First-principles data

We ran r²SCAN on AuSn2SiAs3 (Pc) and found that its volume is 24.3 Å^3/atom.
When CsW2O2N3 (P321) is calculated with HSEsol, the volume is 19.7 Å^3/atom.
We ran r²SCAN on MoFe (R-3m) and found that its enthalpy of formation is 0.14 eV atom⁻¹.
When Ti6MnGe (Pmma) is calculated with r²SCAN, the magnetic moment per atom is 0.00 μB/atom.